Calculated properties

5-atom Co cluster on bare CoSi2(111), ending in a Si-Co-Si trilayer, lowest heaped or upright form
functional: r2SCAN+rVV10
shortest Co-Co internuclear distance in the cluster: 2.29 Å
closest contact with a surface Si atom: 2.26 Å
Q_Bader of the cluster: 0.26 e
cluster net spin magnetic moment from Hirshfeld analysis: 9.5 μ_B
binding energy of the cluster to the surface, relative to the free cluster in the same frozen geometry (positive if bound): 12.40 eV